Calculated properties

r2SCAN meta-GGA run on Y2Sc3InN6 in P4mm, Al substituting for In, 1 in 4 finished: unit-cell edge length a = 3.294 Å, c-axis lattice parameter = 13.99 Å, average bond length at the dopant site (6 nearest neighbors) = 2.241 Å, lattice volume change on a per-atom basis = -1.067 %